First-principles data

DFT (r2SCAN) predicts that TcTa (Pm-3m, #221) has a ρ_calc of 14.52 g/cm³, an energy relative to the most stable decomposition products of -181 meV/atom, a cohesive energy Ec of 7.69 eV per atom and a density of states at the Fermi level of 0.21 per eV per atom.
DFT (r2SCAN) gives vanadium monoxide (VO) (Pmmn, #59) a direction-averaged CLTE at 300 K (full QHA with r2SCAN) of 8.4 ppm/K and a proportion of the positive part of the thermal expansion coefficient α at 300 K cancelled by phonons with Grüneisen parameter γ < 0, from the r2SCAN functional of 1 %.
r2SCAN+rVV10 gives LaInS2 (R-3m) a ρ_calc of 4.62 g/cm³, an energy relative to the most stable decomposition products of 144 meV/atom and a cohesive energy Ec of 4.86 eV per atom.
DFT (r2SCAN) predicts that ScYLiNaSeS3 (R3m, #160) has a volume per atom of 21.0 Å³/atom.
Boltzmann equation in r2SCAN+U+rVV10, with Mg's mass set to 58.7 gives NiMgO2 (R-3m, #166) (temperature: 300, mass of: Mg, mass: 58.7) a r2SCAN+U BTE mode-averaged phonon linewidth normalized by frequency at 300 K with mass substitution on one element of 1.51 %, an off-diagonal fraction of the phonon thermal conductivity at 300 K in an r2SCAN+U BTE calculation with the mass of one atomic species changed of 0.96 %, a proportion of heat-carrying phonon scattering caused by 4-phonon interactions at 300 K (Peierls-Boltzmann equation, r2SCAN with a Hubbard U correction, one element assigned a different mass) of 5.2 % and a Λ50 at 300 K (phonon BTE, r2SCAN+U, mass of one element changed) of 75.4 nm.
DFT (r2SCAN) predicts that the (110) surface of Mo3C2 (Pmn21) has a workfunction of 3.87 eV.
DFT (r2SCAN) predicts that RbKBa2Ti2Nb2O12 (Pm) has a maximum thickness-shear electromechanical coupling coefficient k² of 92.9 %.
DFT (r2SCAN) gives ZrNi6O8 (Fm-3m, #225) an E_f of -1.56 eV per atom.
DFT (r2SCAN) gives the (11-26) facet of V3ON (R-3, #148) a workfunction of 3.69 eV.
DFT (r2SCAN) predicts that the (130) facet of FePrN2 (Cmcm, #63) (remark: 4f levels left out) has an E_vac − E_VBM of 2.99 eV.
r2SCAN+rVV10 predicts that VCu3SeS3 (Cmc2_1, #36) has an E_f of -0.66 eV per atom.
DFT (r2SCAN) gives In5O2 (P-3m1, #164) a magnetization M of 0.00 μ_B/atom.
r2SCAN+rVV10 gives Ta3Sc2CoBa6O18 (R-3m, #166) a magnetization M of 0.00 μ_B/atom.
r2SCAN+rVV10 predicts that the (01-11) facet of Ba2PbTe3O9 (P3, #143) (remark: perhaps lowered by a distortion) has a specific surface energy of 0.38 J/m^2.
DFT (r2SCAN) gives Al3SiP2ON7 (Pm) a high-frequency dielectric constant ε∞ (r2SCAN) of 3.83.
DFT (r2SCAN) predicts that Ga2Cu3Y (P6/mmm, #191) has an E_f of -0.35 eV per atom.